DFT results

Within DFT-PBE, Sc2SbAsSe4Te2 (space group Pm) (remark: doubtful: it includes the strain energy of another functional's geometry) is found to have a mixing enthalpy with respect to R3m ScSbSe2Te and R3m ScAsSe2Te of 0.563 meV/atom.